Simulation summary

compound; case; theory; remark; segregation energy at the preferred site with respect to the substitutional position in bulk Ru (negative = exothermic) [eV]
Cl at the (21-31) twin interface of hcp Ru; one impurity atom per 0.93 nm²; PBEsol; the same calculation in r2SCAN missed its lab check; -2.29